Simulation summary

Formula; Space group; Method; Electron effective mass [mₑ]
Sn₂CdMgO₆; No. 146; TASK; 0.30